Formula & Case & Functional & Remark & Result \\
\hline
β-Si3N4(0001) with 6.0 NH2 and 6.0 NH per nm² & reaction N-SiH2(NH2)* + NH3 → N-SiH(NH2)2* + H2 (co-reactant's ligand exchange; following N-H* + SiH2(NEt2)2 → N-SiH2(NEt2)* + HNEt2 and then N-SiH2(NEt2)* + NH3 → N-SiH2(NH2)* + HNEt2; the grafted Si is bonded to one NH of the surface), 1.50 nm² cell & rev-vdW-DF2//r²SCAN+rVV10 & r2SCAN+rVV10 missed its lab check on barriers & forward barrier from the adsorbed state 1.41 eV; transition-state energy relative to the separated reactants 1.03 eV; reverse barrier from the adsorbed products 1.59 eV \\
hydroxylated monoclinic HfO$_{2}$ ($\bar{1}$11) with terminal and bridging OH densities of 2.3 and 2.3 nm⁻² respectively & reaction O-H* + O-WF5* → (O)2WF4* + HF (later ligand exchange; following O-H* + WF6 → O-WF5* + HF; the grafted W is bonded to two O of the surface), 1.31 nm² cell & RPBE//r²SCAN+rVV10 & r2SCAN+rVV10 missed its lab check on barriers & activation energy 1.22 eV; reverse barrier from the adsorbed products 0.16 eV; overall ΔE‡ including the desorption step (greatest rise from any state to any that follows it) 1.35 eV \\
(110) surface of germanium with every outermost atom terminated by a single hydrogen atom & etch step (*Ge)(*GeH)GeF2 + HF(g) + HF(g) → (*GeH)GeF3 + *GeH + HF(g) (HF breaking the Ge-Ge back bond, with a second HF as the proton's relay; once the site has reacted with 1 HF), 1.36 nm² cell & HSE06-D3(BJ)//r²SCAN+rVV10 with a ωB97M-V cluster correction & r2SCAN+rVV10 missed its lab check on barriers; a higher saddle may lie on the way; the relay never takes the proton & forward barrier from the adsorbed state 1.93 eV; transition-state energy relative to the separated reactants 1.19 eV; energy barrier for the reverse reaction, starting from an intermediate 2.11 eV \\
amorphous SiO2 of low density & reaction Si-O + NH3 → Si-NH2 + H-O of one molecule with one Si-O bond, at the bond with the lowest transition state found & rev-vdW-DF2 on r²SCAN+rVV10 geometries & barely checked against measurements; the glass is a bond-switching model; probably about 0.2 eV too low, to judge by coupled cluster on molecules & ΔE‡ relative to the molecule's lowest minimum beside the bond 1.39 eV \\
(110) surface of silicon with every outermost atom terminated by a single hydrogen atom & etch step H2O2(g) → H2O (near the surface, with no covalent bond to it) + O (on the site's own Si and its neighbour Si), with the surface's Si-Si parted (the first reaction of H2O2 near the Si-Si back bond of (*Si)(*SiH)SiF2; once the site has reacted with 1 HF), 1.25 nm² cell & RPBE//r²SCAN+rVV10 & r2SCAN+rVV10 missed its lab check on barriers; another bond may react more easily & forward barrier from the adsorbed state 0.43 eV; transition-state energy relative to the separated reactants 0.44 eV; backward barrier 5.10 eV \\
hydroxylated bixbyite Y$_{2}$O$_{3}$(111) with 3.1 bridging OH/nm² & reaction O-H* + Ti(NMe2)4 → O-Ti(NMe2)3* + HNMe2 (first ligand exchange), 1.94 nm² cell & HSE06-D3(BJ)//r²SCAN+rVV10 & r2SCAN+rVV10 missed its lab check on barriers; a higher saddle may lie on the way; other bonds change too & E$_{a}$ (relative to the adsorbed state) 1.19 eV; E$_{a}$,overall incl. desorption (largest energy increase from any state to a later one) 1.19 eV \\
otherwise H-passivated 4H-SiC(0001) surface with bilayer-high steps & reaction H(g) + SiH2Cl* → SiH2* + HCl(g) (abstraction by a radical) at a surface C atom at a step's edge, a neighbouring C bears H, 2.62 nm² cell & ωB97M-V//r²SCAN+rVV10 & r2SCAN+rVV10 missed its lab check on barriers & E$_{a}$ (relative to the adsorbed state) 0.86 eV; transition-state energy relative to the separated reactants 0.75 eV; reverse barrier from the adsorbed products 0.68 eV; E$_{a}$,overall incl. desorption (largest energy increase from any state to a later one) 0.86 eV \\
bare (110) surface of rutile TiO$_{2}$ & etch step SF6(g) → F (on 1 Ti) + SF5 (on 1 O) (SF6 breaking its S-F bond), 1.15 nm² cell & HSE06-D3(BJ)//r²SCAN+rVV10 & not checked against measurements; its electronic state is in doubt; sensitive to the slab's thickness; the saddle may be that of another motion & activation energy E$_{a}$, referenced to the adsorbed state 2.83 eV; transition-state energy relative to the separated reactants 2.40 eV; barrier height for the reverse reaction 4.02 eV; overall barrier (largest rise from any state to a later one) 2.83 eV \\